compound  symmetry  theory  average volume per atom [Å³/atom]
RuCo₂Al  Fm-3m  r²SCAN  12.4